r2SCAN gives ordered Ge0.25Si0.75 (Pmma) a lattice constant a of 3.882 Å, a lattice constant b of 3.886 Å and a lattice constant c of 10.97 Å.

EAM (force field) gives the (11-20) surface of PdAu (P-6m2) (5.6 Å film) a surface energy of 1.4 J/m².

r2SCAN predicts that GaAl2As3 (gallium aluminum arsenide) (Imm2) (remark: doubtful: it includes the strain energy of another functional's geometry) has a formation energy of -0.6 eV per atom.

r2SCAN gives a Se-on-Te substitution in NiAs-type MgTe (P63/mmc) (1 in 24) a lattice constant a of 4.194 Å, a lattice constant c of 6.849 Å, a mean distance from the doped site to its 6 nearest neighbours of 2.849 Å and a change in volume per atom of -0.874 %.